In2Te3, sheet by LDA -> D(E) averaged from about 0.2 eV below to about 0.2 eV above EF 0.429 states/eV per atom
ordered Hf1.5Ti0.5N (Amm2), +2.4% uniaxial strain along [001], other dimensions held by PBEsol -> D(E) averaged from about 0.2 eV below to about 0.2 eV above EF 0.447 states/eV per atom, E_strained − E_unstrained 8.727 meV atom⁻¹, axial stress under uniaxial loading (tensile positive) 8.251 GPa
RhCo2Al6 (P4/mmm), at 4 GPa by PBE -> D(E) averaged from about 0.2 eV below to about 0.2 eV above EF 0.445 states/eV per atom
AuAg3 (Pmmn), -1.2% uniaxial strain along [010] by PBEsol -> D(E) averaged from about 0.2 eV below to about 0.2 eV above EF 0.247 states/eV per atom, axial stress under uniaxial loading (tensile positive) -1.503 GPa
ordered Mg0.5Zn0.5 (P-6m2) by PBEsol -> D(E) averaged from about 0.2 eV below to about 0.2 eV above EF 0.296 states/eV per atom, average vF 10.84 10⁵ m/s
PtTe2 (P-3m1) by vdW-DF2 (remark: doubtful: it relaxed to a cell whose proportions differ from the given one's by over 8%) -> D(E) averaged from about 0.2 eV below to about 0.2 eV above EF 0.413 states/eV per atom, average vF 4.169 10⁵ m/s
Hg2PI (R3m) by PBE+D3 (remark: doubtful) -> D(E) averaged from about 0.2 eV below to about 0.2 eV above EF 0.058 states/eV per atom
ordered Ga0.5Al0.5 (Pm-3m) by LAK -> D(E) averaged from about 0.2 eV below to about 0.2 eV above EF 0.400 states/eV per atom
Fe3Co2 (Fmmm), +1% biaxial strain in the (100) plane by PBEsol -> D(E) averaged from about 0.2 eV below to about 0.2 eV above EF 1.156 states/eV per atom, spin polarisation near the Fermi level -37.07 %, largest local magnetic moment (spin contribution) 2.412 μB, E_strained − E_unstrained 1.342 meV atom⁻¹, average in-plane stress (σxx + σyy)/2 (tensile > 0) 2.229 GPa
CrMnO4 (Cmmm) by LDA -> D(E) averaged from about 0.2 eV below to about 0.2 eV above EF 0.445 states/eV per atom, spin polarisation near the Fermi level -53.39 %, largest local magnetic moment (spin contribution) 2.220 μB
TaTiRu2 (P4/mmm), +3% biaxial strain in the (100) plane, other dimensions held by PBE -> D(E) averaged from about 0.2 eV below to about 0.2 eV above EF 0.864 states/eV per atom
HfTi2NbSi4 (Pmmm), +2.4% biaxial strain in the (001) plane by LDA -> D(E) averaged from about 0.2 eV below to about 0.2 eV above EF 0.597 states/eV per atom
GdPtHgAg (F-43m) by PBEsol -> D(E) averaged from about 0.2 eV below to about 0.2 eV above EF 0.578 states/eV per atom, average vF 6.166 10⁵ m/s, spin polarisation near the Fermi level -0.68 %, largest local magnetic moment (spin contribution) 6.972 μB
NbMo (Cmm2) by r2SCAN -> D(E) averaged from about 0.2 eV below to about 0.2 eV above EF 0.653 states/eV per atom
CoCu (P-6m2), +0.8% biaxial strain in the (10-10) plane by WC -> D(E) averaged from about 0.2 eV below to about 0.2 eV above EF 1.017 states/eV per atom, average vF 3.207 10⁵ m/s, spin polarisation near the Fermi level -65.72 %, largest local magnetic moment (spin contribution) 1.647 μB
Hg3SeTe2 (C222), on the lattice of Cd3SeTe2 by LDA -> D(E) averaged from about 0.2 eV below to about 0.2 eV above EF 0.029 states/eV per atom
Hf2GeO3 (P-6m2) by PW91 -> D(E) averaged from about 0.2 eV below to about 0.2 eV above EF 0.601 states/eV per atom
TiO (Fm-3m) by rSCAN -> D(E) averaged from about 0.2 eV below to about 0.2 eV above EF 0.619 states/eV per atom
body-centered cubic V by r2SCAN -> D(E) averaged from about 0.2 eV below to about 0.2 eV above EF 1.667 states/eV per atom, average vF 4.126 10⁵ m/s, Voigt–Reuss–Hill shear modulus 25.42 GPa, E_Hill 73.04 GPa, elastic stiffness constant C11 274.6 GPa, elastic stiffness constant C12 150.7 GPa [experimental value: shear modulus = 46.7 GPa (A2), Young's modulus = 131 GPa (bcc, average), C11 = 228 GPa (single crystal, 298 K, adiabatic), C12 = 119 GPa (cubic, single crystal, 293 K)]
AlV (P-6m2), +0.75% biaxial strain in the (0001) plane by LDA -> D(E) averaged from about 0.2 eV below to about 0.2 eV above EF 0.694 states/eV per atom, E_strained − E_unstrained 1.786 meV atom⁻¹, average in-plane stress (σxx + σyy)/2 (tensile > 0) 2.614 GPa
Sn2GeSi (Pmm2), +1% biaxial strain in the (001) plane, other dimensions held by r2SCAN+D3(BJ) -> D(E) averaged from about 0.2 eV below to about 0.2 eV above EF 0.035 states/eV per atom, E_strained − E_unstrained 2.231 meV atom⁻¹, average in-plane stress (σxx + σyy)/2 (tensile > 0) 1.289 GPa
half-Heusler ErNiSb (F-43m) by PBEsol -> D(E) averaged from about 0.2 eV below to about 0.2 eV above EF 2.631 states/eV per atom, average vF 0.527 10⁵ m/s, spin polarisation near the Fermi level -92.42 %, largest local magnetic moment (spin contribution) 2.629 μB
TaWS4 (P-6m2) by PBEsol -> D(E) averaged from about 0.2 eV below to about 0.2 eV above EF 0.386 states/eV per atom
Ru5GeSi4 (R-3m) by PBEsol -> D(E) averaged from about 0.2 eV below to about 0.2 eV above EF 0.145 states/eV per atom